DFT results

Si2CGe (space group Cm), (010) surface, 3.4 Å film by DFT-PBE => surface formation energy 0.69 J/m2
Ge5Si (space group Imm2) by PET-OMat-S (machine-learned potential) => cell volume per atom 23.2 Å3/atom
SnGeTe2 (space group C2/m), (11-20) surface, 6.5 Å film by DFT (LDA) (remark: doubtful: the cells may differ in a second way, such as a distortion that only some of them made, so their differences needn't come from the stated change) => vacuum work function 4.63 eV
MnP-type nickel monosilicide, (100) slab, t_film = 10.3 Å by DFT-PBE => density of states within about 0.2 eV of the Fermi energy 0.415 states/eV per atom
TiSnSe4 (space group P2/m), sheet, 1L by DFT (LDA) => density of states within about 0.2 eV of the Fermi energy 0.214 states/eV per atom
VCrBr5Cl, sheet by MS2 (remark: doubtful) => E_vac − E_CBM 5.12 eV
PbBiSbO3S3 (space group P1) by DFT-PBEsol (remark: doubtful: the gap is so narrow that the bands may be inverted) => effective mass of electrons 0.41 m_e
Na2Bi2SO3 (space group Imm2) by DFT-r2SCAN (remark: doubtful: the cell and its end members may not have kept one structure) => mixing enthalpy with respect to I41/amd NaBiS2 and I41/amd NaBiO2 81.01 meV atom⁻¹
GaNbO4 (space group I-4m2) by HSE06@PBE => theoretical lowest direct bandgap 4.047 eV
ordered PtGe0.5Si0.5 (space group Pmc2_1), (010) slab, t_film = 17.9 Å by DFT (LDA) => vacuum work function 4.92 eV
InGa2As3 (space group P1), neutral Ga vacancy (site 3 of 4), 24-atom cell by PBE+D3(BJ) => theoretical largest eigenvalue gap in the neighborhood of the Fermi level 0.211 eV, theoretical energy of the lowest unoccupied state relative to the highest occupied state 0.000 eV
VFeBr6 (space group R3), sheet, 1 layer by DFT (LDA) (remark: not the ground state) => density of states within about 0.2 eV of the Fermi energy 1.549 states/eV per atom, spin polarization near EF 9.82 %, highest spin moment of any atom 3.452 μB
Ta5Ge3 (space group Fmmm) by DFT-PBE => density of states within about 0.4 eV of the Fermi energy 0.379 states/eV per atom
Au2AgSn3 (space group P-6m2) by MACE-MPA-0 (machine-learned potential) => bulk modulus B 63 GPa
scandium tantalate (ScTaO4) (space group C2/c), (010) slab, t_film = 16.2 Å by DFT-PBE => ionization potential 6.63 eV
alpha-hafnium nitride bromide by optB88-vdW => theoretical lowest direct bandgap 2.060 eV
tetradymite-type Bi2Se2Te, sheet, 3 ML by DFT (LDA) => cleavage energy 0.31 J/m2
CaZn2Sb2 (space group P-3m1), (11-20) surface, 4.5 Å film by DFT-PBE => ⟨dNN⟩ 2.760 angstrom, distance between the top and bottom atomic planes of the slab 2.830 angstrom, minimum nearest-neighbour distance 2.664 angstrom
In6Ga2PAs7 (space group Pm), neutral P interstitial, 32-atom cell, from the pure elements by DFT-r2SCAN => ΔEf 2.69 eV
ordered PbS0.8Se0.2 (space group I4/mmm) by DFT (LDA) => Voigt–Reuss–Hill shear modulus 32.76 GPa, VRH Young's modulus 83.91 GPa, elastic stiffness constant C11 106.2 GPa, elastic stiffness constant C12 70.70 GPa, elastic stiffness constant C13 14.29 GPa, elastic stiffness constant C33 162.9 GPa
SiAl7 (space group P4/mmm), Hg substituting for Si, 1 in 8 by DFT-r2SCAN => ΔE_sub 0.29 eV
Cs3KAg2SbBi (space group Pm) by r²SCAN+rVV10 => harmonic mean of the directional hole effective masses 1.906 m_e
arsenic (As), substitutional phosphorus impurity (P_As) in a sheet, site fraction 1/32 by HSEsol (remark: doubtful: the cell's symmetry or starting geometry may have kept it from a lower structure) => theoretical largest eigenvalue gap in the neighborhood of the Fermi level 0.752 eV, theoretical energy of the lowest unoccupied state relative to the highest occupied state 0.752 eV
Ag5CuGe2 (space group Pmm2) by DFT-r2SCAN => density of states within about 0.4 eV of the Fermi energy 0.256 states/eV per atom